Calculated properties

Formula & Space group & Case & Functional & Remark & Classical thermal barrier for hole capture from the 1D configuration-coordinate model, starting charge state +2 [eV] & ΔE$_{b}$ for h⁺ capture (Marcus), initial charge state +2 [eV] \\
\hline
α-Al$_{2}$O$_{3}$ & R$\bar{3}$c & substitutional sulfur impurity at the oxygen site (S$_{\mathrm{O}}$), N↑ − N↓ equivalent to 1 μB at q = +3 and 0 μB at q = +2, higher-lying local minimum at q = +3 & HISS & one charge is never the lowest (negative U); such barriers missed their lab check, and real ones can be far lower & 0.08 & 0.11 \\